Relaxed structures from a DFT study of the aqueous cleavage of the Al-N bond of Al(NH2)2(NH3)-NHAl(NH2)2(NH3) (a cluster model of AlN) by F⁻; 3 further explicit waters

They can include metastable forms and fragments. Learned potentials proposed many of the starting structures.

The reactants' complex (2 Al, 1 F, 21 H, 7 N and 3 O atoms, charge -1, singlet), relaxed in B3LYP-D4 in a continuum of water:
34
pbc="F F F"
N -1.275 -1.712 1.363
Al 0.33 -0.783 1.664
N 1.612 -1.266 2.925
N 1.271 -2.212 0.331
N 0.844 0.584 0.363
Al -0.35 1.377 -1.105
N -1.732 1.807 0.399
N -1.286 -0.44 -1.314
N 1.058 0.707 -2.508
F 0.726 -2.062 -2.451
O -0.476 0.573 2.706
O 0.456 3.06 -0.969
O -1.502 2.01 -2.436
H -1.286 -2.705 1.131
H -2.079 -1.529 1.964
H 2.257 -2.051 2.862
H 1.624 -0.91 3.879
H 1.072 -3.17 0.629
H 1.026 -2.159 -0.676
H 2.289 -2.117 0.378
H 1.093 1.395 0.936
H -1.416 1.436 1.315
H -2.66 1.418 0.219
H -2.174 -0.358 -1.811
H -0.696 -1.111 -1.834
H 1.075 -0.331 -2.569
H 2.008 1.021 -2.299
H 0.839 1.061 -3.441
H 1.731 0.316 -0.068
H -1.858 2.815 0.502
H -1.021 0.221 3.422
H -1.47 -0.891 -0.393
H 1.267 3.081 -0.447
H -1.297 2.925 -2.665

The products' complex (2 Al, 1 F, 21 H, 7 N and 3 O atoms, charge -1, singlet), relaxed in B3LYP-D4 in a continuum of water:
34
pbc="F F F"
N -0.682 -1.042 3.819
Al -0.572 -0.419 2.081
N 1.505 -0.127 2.297
N -2.623 -0.741 1.758
N -0.764 1.369 1.565
Al 1.118 0.767 -2.113
N 0.541 0.357 -3.812
N -0.788 0.819 -1.395
N 3.091 0.873 -2.833
F 1.321 2.454 -1.62
O -0.181 -1.589 0.759
O 1.696 -0.416 -0.907
O -2.321 -1.659 -0.973
H -1.543 -1.3 4.298
H 0.079 -1.043 4.494
H 1.763 0.598 2.972
H 1.908 0.14 1.394
H -2.738 -1.042 0.769
H -3.005 -1.492 2.337
H -3.22 0.074 1.913
H -1.652 1.853 1.7
H 1.129 0.206 -4.629
H -0.426 0.166 -4.065
H -0.794 1.093 -0.389
H -1.3 -0.079 -1.44
H 3.747 1.123 -2.089
H 3.419 -0.015 -3.221
H 3.209 1.575 -3.569
H -0.024 2.048 1.742
H 1.989 -0.981 2.586
H -0.925 -1.725 0.119
H -1.354 1.508 -1.895
H 1.015 -0.839 -0.334
H -2.618 -2.514 -1.318

An intermediate (2 Al, 1 F, 21 H, 7 N and 3 O atoms, charge -1, singlet), relaxed in B3LYP-D4 in a continuum of water:
34
pbc="F F F"
N -2.406 -0.504 0.068
Al -1.375 0.392 -1.223
N -2.045 1.564 -2.505
N -1.369 2.085 0.135
N 0.563 0.329 -0.979
Al 1.582 -0.955 0.241
N 0.536 -2.507 -0.641
N 0.107 -0.78 1.635
N 2.542 0.689 1.071
F 2.892 -1.111 -1.014
O -1.248 -1.096 -2.383
O 2.449 -2.132 1.407
O 0.415 1.958 2.466
H -2.872 -1.376 -0.18
H -3.021 0 0.707
H -2.323 1.274 -3.44
H -2.378 2.513 -2.346
H -2.322 2.31 0.431
H -1.028 2.919 -0.349
H -0.8 2.009 1.001
H 0.906 1.274 -0.792
H 0.036 -3.086 0.037
H 1.172 -3.133 -1.139
H 0.148 -1.513 2.345
H 0.155 0.131 2.127
H 1.884 1.275 1.632
H 3.297 0.399 1.696
H 2.969 1.295 0.366
H 0.956 0.112 -1.898
H 0.398 2.538 3.241
H -2.111 -1.466 -2.612
H -0.835 -0.814 1.19
H 3.286 -2.433 1.032
H -0.163 -2.157 -1.325

An intermediate (2 Al, 1 F, 21 H, 7 N and 3 O atoms, charge -1, singlet), relaxed in B3LYP-D4 in a continuum of water:
34
pbc="F F F"
N -0.806 -1.318 -0.853
Al -1.362 -0.51 0.949
N -0.031 -1.848 1.853
N -2.56 0.84 -0.114
N 0.181 0.82 0.785
Al 1.963 0.455 0.083
N 1.374 1.422 -1.72
N 2.163 -1.131 -0.891
N 3.244 1.775 0.322
F 2.403 -0.389 1.669
O -1.801 0.268 2.592
O -1.311 0.854 -2.693
O -2.729 -1.791 0.987
H -1.047 -0.694 -1.645
H -1.247 -2.222 -1.03
H 0.049 -2.739 1.357
H -0.338 -2.074 2.801
H 2.057 1.257 -2.463
H -3.529 0.517 -0.148
H -2.583 1.767 0.318
H -0.188 1.661 0.336
H 1.351 2.436 -1.588
H 0.442 1.166 -2.109
H 2.683 -1.904 -0.477
H -1.608 1 -3.602
H 3.515 2.479 -0.362
H 0.226 -1.444 -0.903
H 3.95 1.744 1.055
H 0.322 1.111 1.756
H -3.348 -1.682 1.72
H -2.479 -0.21 3.085
H 2.369 -1.123 -1.89
H -2.241 0.961 -1.098
H 0.918 -1.452 1.92

An intermediate (2 Al, 1 F, 21 H, 7 N and 3 O atoms, charge -1, singlet), relaxed in B3LYP-D4 in a continuum of water:
34
pbc="F F F"
N 1.924 1.417 -0.814
Al 0.215 1.1 -1.459
N 0.891 -0.661 -2.36
N -0.474 2.763 -0.469
N -1.069 0.074 -0.451
Al -0.891 -0.376 1.568
N -0.621 1.487 2.081
N -0.963 -2.423 0.939
N 1.167 -0.574 1.343
F -0.713 -1.09 3.269
O -0.385 1.762 -3.029
O -2.77 -0.347 1.693
O 1.504 -2.775 -0.544
H 2.754 0.946 -1.172
H 2.212 2.317 -0.433
H 0.185 -1.06 -2.985
H 1.713 -0.492 -2.946
H 0.129 3.587 -0.517
H -1.405 3.067 -0.761
H -0.542 2.445 0.544
H -1.299 -0.791 -0.945
H 0.247 1.659 2.595
H -1.36 1.843 2.693
H -0.97 -3.024 1.765
H -0.148 -2.704 0.359
H 1.55 0.201 0.773
H 1.456 -1.436 0.857
H 1.634 -0.56 2.251
H -1.954 0.589 -0.45
H 1.152 -1.43 -1.695
H -0.223 1.221 -3.813
H -1.81 -2.646 0.413
H -3.042 -0.511 2.605
H 1.905 -3.577 -0.907

An intermediate (2 Al, 1 F, 21 H, 7 N and 3 O atoms, charge -1, singlet), relaxed in B3LYP-D4 in a continuum of water:
34
pbc="F F F"
N 1.192 -1.195 -0.942
Al -0.75 -1.649 -0.333
N -1.485 -0.419 -1.67
N -0.608 -3.143 -1.952
N -0.757 -0.179 1.057
Al 0.257 1.552 1.177
N 0.243 1.775 -0.903
N 1.999 0.693 1.09
N 1.225 3.498 1.118
F -1.331 2.519 1.108
O -2.418 -2.416 0.182
O 0.231 1.657 3.071
O 0.124 -2.898 0.809
H 1.247 -0.773 -1.871
H 1.8 -2.014 -0.954
H -2.374 0.009 -1.4
H -0.163 2.667 -1.192
H -0.203 -2.788 -2.822
H -0.046 -3.951 -1.676
H -1.536 -3.501 -2.189
H -1.737 0.102 1.143
H -0.355 1.015 -1.318
H 1.165 1.717 -1.339
H 2.223 0.132 1.916
H 1.601 -0.51 -0.253
H 0.538 4.244 0.991
H 1.707 3.69 1.998
H 1.92 3.609 0.376
H -0.574 -0.655 1.943
H -0.522 -3.301 1.404
H -3.139 -1.979 -0.29
H 2.807 1.306 0.963
H -0.63 1.981 3.367
H -1.65 -0.794 -2.607

The products' complex (2 Al, 1 F, 21 H, 7 N and 3 O atoms, charge -1, singlet), relaxed in B3LYP-D4 in a continuum of water:
34
pbc="F F F"
N 0.757 -2.493 1.437
Al -1.236 -1.96 0.584
N -0.294 -1.822 -1.054
N -1.153 -0.473 1.763
N -1.804 -3.627 1.221
Al 1.148 2.055 -0.666
N 0.719 2.967 -2.517
N 1.334 1.241 1.236
N -0.901 1.587 -0.551
F 0.681 3.638 0.127
O -2.897 -1.393 -0.098
O 1.477 0.44 -1.468
O 2.933 2.557 -0.78
H 1.451 -1.762 1.262
H 1.138 -3.353 1.036
H -0.865 -1.804 -1.901
H 0.456 -2.492 -1.233
H -0.689 -0.619 2.661
H -2.056 -0.05 1.987
H 0.733 -2.634 2.45
H -2.712 -4.022 0.981
H 1.418 2.705 -3.216
H 0.745 3.987 -2.444
H 2.148 0.626 1.298
H 1.448 1.955 1.959
H -1.268 1.133 -1.39
H -1.477 2.414 -0.383
H -1.071 0.931 0.229
H -1.189 -4.39 1.497
H -0.192 2.73 -2.92
H -3.179 -1.913 -0.861
H 0.504 0.673 1.493
H 0.829 -0.286 -1.297
H 3.065 3.452 -0.444

A reactant or product on its own (2 Al, 15 H and 7 N atoms, singlet), relaxed in B3LYP-D4 in a continuum of water:
24
pbc="F F F"
N -0.288 0.144 -3.298
Al -0.572 0.514 -1.523
N -0.086 2.144 -0.761
N -2.333 0.245 -1.113
N 0.661 -0.712 -0.62
Al 0.566 -0.879 1.289
N 1.92 -1.716 2.155
N -1.065 -1.556 1.669
N 0.776 1.016 1.747
H -0.807 0.62 -4.036
H 0.639 -0.074 -3.661
H 0.79 2.569 -1.072
H -0.787 2.887 -0.78
H -2.863 -0.549 -1.466
H 1.614 -0.431 -0.881
H -2.744 0.535 -0.227
H 0.549 -1.642 -1.037
H 2.84 -1.302 2.295
H 2.007 -2.729 2.211
H -1.889 -1.361 1.104
H -1.352 -1.898 2.584
H 0.412 1.588 0.933
H 0.258 1.29 2.587
H 1.75 1.297 1.901

A reactant or product on its own (2 Al, 15 H and 7 N atoms, singlet), relaxed in B3LYP-D4 in a continuum of water:
24
pbc="F F F"
N 2.736 1.363 -1.498
Al 1.16 0.926 -0.682
N 0.391 2.262 0.353
N -0.327 0.744 -2.009
N 1.142 -0.697 0.139
Al -0.422 -1.375 0.773
N -0.257 -2.877 1.801
N -1.756 -1.428 -0.518
N -1.15 0.16 1.83
H 2.948 2.299 -1.839
H 3.303 0.694 -2.018
H -0.065 3.048 -0.113
H 0.934 2.655 1.124
H -0.018 0.348 -2.902
H -1.009 0.066 -1.596
H -0.828 1.609 -2.228
H 2.005 -1.227 0.241
H 0.49 -3.014 2.48
H -1.047 -3.462 2.067
H -1.724 -2.169 -1.221
H -2.731 -1.345 -0.227
H -2.171 0.224 1.865
H -0.821 0.167 2.8
H -0.783 1.03 1.379

A reactant or product on its own (1 Al, 1 F, 7 H and 3 N atoms, singlet), relaxed in B3LYP-D4 in a continuum of water:
12
pbc="F F F"
N -1.553 -1.097 -0.151
Al 0.113 -0.418 -0.283
N 1.183 -0.785 1.124
N 0.133 1.558 -0.365
F 0.715 -0.738 -1.871
H -2.08 -1.151 0.718
H -2.184 -1.241 -0.936
H 1.229 -1.701 1.566
H 2.036 -0.273 1.341
H 1.083 1.943 -0.42
H -0.371 1.919 -1.182
H -0.305 1.983 0.459

A reactant or product on its own (1 Al, 9 H and 4 N atoms, singlet), relaxed in B3LYP-D4 in a continuum of water:
14
pbc="F F F"
N -1.892 -0.221 0.278
Al -0.121 0.223 0.223
N 0.74 0.03 1.816
N 0.337 1.82 -0.537
N 0.53 -1.227 -1.003
H -2.545 0.243 0.908
H -2.41 -0.522 -0.547
H 1.536 0.6 2.098
H 0.736 -0.823 2.374
H 1.293 2.173 -0.568
H -0.18 2.227 -1.315
H 1.522 -1.117 -1.235
H 0.428 -2.163 -0.596
H 0.025 -1.243 -1.896
